crystal; symmetry; case; theory; surface energy [J/m²]
Pd3V2 (110) surface; No. 139; film thickness 3.8 Å; r2SCAN; 2.17